Computed values

1. 4H-silicon carbide (P6_3mc, No. 186), scandium dopant on a silicon site paired with a chlorine dopant on a carbon site, 4H host, defect charge +2, C site (C–Si 4 × 1.89 Å) and Si site (Si–C 4 × 1.88–1.89 Å): r²SCAN (remark: such values missed their lab check) average change in carbon 1s binding energy from its perfect-crystal value for 3 atoms 2.4 Å from the defect center (initial-state approximation) -0.26 eV, average change in silicon 2p binding energy from its perfect-crystal value for 3 atoms 3.0 Å from the defect center (initial-state approximation) 1.70 eV, average change in carbon 1s binding energy from its perfect-crystal value for 4 atoms 3.4 Å from the defect center (initial-state approximation) 1.02 eV, initial-state C 1s core-level shift ΔE_B with respect to the perfect crystal for the atom at 3.6 Å from the defect centre 1.38 eV, average change in silicon 2p binding energy from its perfect-crystal value for 3 atoms 3.6 Å from the defect center (initial-state approximation) 0.54 eV, average change in carbon 1s binding energy from its perfect-crystal value for 3 atoms 4.3 Å from the defect center (initial-state approximation) 1.09 eV